According to PBEsol+DMFT, Ni7Si (space group #225) (+2.4% [111] uniaxial strain) has a computed band-gap energy of 0.00 eV.
At the r2SCAN level, In4IrSc5 (space group #123) (+1% biaxial strain parallel to (001)) shows a volume per atom of 21.4 A^3/atom.
At the B3LYP level, VOF2 (space group #44) (↑↑ spin arrangement) shows a magnetic moment of 0.25 μB per atom.
According to HSE06, SrNi2P2 (space group I4/mmm) (+2.4% biaxial strain in the (110) plane, other dimensions held) has an average DOS within approximately ±0.2 eV of the Fermi level of 0.435 states/eV per atom, a strain energy per atom of 8.924 meV per atom and an avg. in-plane stress (+ = tension) of 3.455 GPa.
According to CHGNet 0.3.0 (machine-learned potential), zinc-blende CoN has a volume per atom of 9.6 A^3/atom.
According to mBJ, SnSi2O6 (space group #21) (+2.4% biaxial strain parallel to (001)) (remark: doubtful) has a hole effective mass (harmonic mean over directions) of 3.106 m_0.
According to PBEsol, Pb2Cd2S3Se (space group R3m) (on the lattice of Pb2Zn2S3Se) has an average nearest-neighbor distance of 2.708 Å and an average nearest-neighbor distance at the 6-coordinate Cd site of 2.669 Å.
According to HSE06, Al5In2P6As (space group #160) (+1.5% (11-20) biaxial strain, out-of-plane dimension fixed) has a computed min. direct gap of 2.505 eV, a strain energy per atom of 5.951 meV per atom and an avg. in-plane stress (+ = tension) of 2.813 GPa.
At the BEEF-vdW level, Co2Fe2Mn3 (space group #160) (+1% biaxial strain parallel to (0001)) shows an average DOS within approximately ±0.2 eV of the Fermi level of 1.578 states/eV per atom.
According to PBEsol, Pd6Ge2Si (space group #189) has a formation enthalpy of -0.66 eV atom⁻¹.
According to PBEsol, V3Te4 (space group C2/m) (+4.5% shear strain between [100] and [010]) has a magnetic moment of 0.28 μB per atom.
According to HSE06+D3, SbAlCl6 (space group #12) (-0.5% biaxial strain parallel to (010)) has a computed min. direct gap of 4.602 eV, a strain energy per atom of 0.095 meV per atom and an avg. in-plane stress (+ = tension) of -0.040 GPa.
At the LDA level, PbMg2Cl6 (space group #162) (remark: doubtful) shows a hole effective mass (harmonic mean over directions) of 1.352 m_0.
According to r2SCAN, C8H6N2O2Te4 (space group #2) has an average DOS within approximately ±0.4 eV of the Fermi level of 0.088 states/eV per atom.
According to vdW-DF2, CrTiP8 (space group #5) (remark: doubtful: it includes the strain energy of another functional's geometry) has a formation enthalpy of -0.21 eV atom⁻¹.
According to PBEsol, CoRhScGe (space group #216) (at 15 GPa) has an average DOS within approximately ±0.2 eV of the Fermi level of 0.507 states/eV per atom, a mean Fermi velocity ⟨vF⟩ of 3.386 10⁵ m/s, a spin polarization near EF of 35.32 % and a highest spin magnetic moment among all atomic sites of 0.716 Bohr magnetons.